compound  symmetry  case  theory  N–O bond length at the defect [angstrom]
HfO2  Pca21  N on O's site next to Sc on Hf's site, charge +1, at a 3-fold site of O, C1 symmetry  RPBE at r2SCAN's lattice  1.411